Computed values

* Al2PAs (R3m, rhombohedral), ε_biax = -1.2% in the (0001) plane: PET-OMat-S+D3(BJ) (machine-learned potential) energy relative to the unstrained structure 3.381 meV/atom, direction-averaged in-plane stress σip (positive for tension) -2.155 GPa
* Cu4InGa3O8 (P-3m1, trigonal), [11-20], [0001] shear strain component = +1.5%: CHGNet 0.3.0 (machine-learned potential) energy relative to the unstrained structure 0.137 meV/atom, shear component of the stress tensor 0.248 GPa
* YScO3 (P63/mmc, hexagonal), ε_biax = -1.5% in the (0001) plane: DFT-PBE energy relative to the unstrained structure 5.955 meV/atom, direction-averaged in-plane stress σip (positive for tension) -4.549 GPa
* TiWO5 (Amm2, orthorhombic), [100], [010] shear strain component = +2.25%: PET-MAD-S 1.6 (machine-learned potential) energy relative to the unstrained structure 1.344 meV/atom, shear component of the stress tensor 1.490 GPa
* MgAl (P2/m, monoclinic), ε = +1% along [001], all other strain components zero: MEAM (force field) energy relative to the unstrained structure 0.537 meV/atom, uniaxial stress (+ tensile, − compressive) 0.857 GPa
* Cs4Au6S5 (P31m, trigonal), uniaxial strain ∥ [11-20]: -1%: PET-OMat-S+D3(BJ) (machine-learned potential) energy relative to the unstrained structure 0.086 meV/atom, uniaxial stress (+ tensile, − compressive) -0.113 GPa
* rock-salt HfC (Fm-3m), +1.5% biaxial strain in the (110) plane: MACE-MPA-0 (machine-learned potential) energy relative to the unstrained structure 10.62 meV/atom, direction-averaged in-plane stress σip (positive for tension) 8.716 GPa
* InGaTe2 (I222), -1% biaxial strain in the (010) plane: DFT-PBEsol energy relative to the unstrained structure 1.194 meV/atom, direction-averaged in-plane stress σip (positive for tension) -0.640 GPa
* In3GaSe2S2 (P3m1), -3% biaxial strain in the (0001) plane: PET-OMat-S+D3(BJ) (machine-learned potential) energy relative to the unstrained structure 13.97 meV/atom, direction-averaged in-plane stress σip (positive for tension) -2.940 GPa
* ZrSi4GeN8 (I-4, tetragonal), ε_biax = +0.8% in the (001) plane: GFN1-xTB (tight binding) energy relative to the unstrained structure 0.765 meV/atom, direction-averaged in-plane stress σip (positive for tension) 1.364 GPa
* WMoS3Se (P3m1, trigonal), ε_biax = +0.5% in the (0001) plane: GFN1-xTB (tight binding) energy relative to the unstrained structure 0.553 meV/atom, direction-averaged in-plane stress σip (positive for tension) 0.992 GPa
* Mg14SiBi (Amm2, orthorhombic), ε_biax = +1.5% in the (001) plane: PET-OMAD-S (machine-learned potential) energy relative to the unstrained structure 2.135 meV/atom, direction-averaged in-plane stress σip (positive for tension) 0.995 GPa